## Co9H [I4/mmm], transition: Curie
PBE linear response results
Weiss temperature from linear-response exchange parameters: 1802 K
spin-wave bandwidth (linear response): 918 meV
Dsw (linear response): 535 meV Å²

## CsNaH2Se2 [I4/m, tetragonal]
r²SCAN+rVV10 results
mass per unit volume: 3.50 g/cm3
ΔE vs. competing phases: 23 meV per atom
cohesive energy: 2.77 eV per atom

## Li3FeO4 [I-42m, tetragonal]
r²SCAN+U results
maximum local moment m_max: 2.42 Bohr magnetons
net magnetization: 0.42 T
energy of the lowest non-ferromagnetic order relative to the ferromagnetic state: 10 meV per magnetic atom

## Sr2CrTaO6 [I4/m]
r2SCAN meta-GGA results
calculated direct band gap: 2.48 eV